{"formula": "KMo2O2(PO4)(P2O7)", "sg": "C2/c", "xc": "r2SCAN+U", "average QTAIM charge of K [e]": 0.92, "average QTAIM charge of Mo [e]": 2.68, "average QTAIM charge of P [e]": 3.89, "average QTAIM charge of O [e]": -1.38}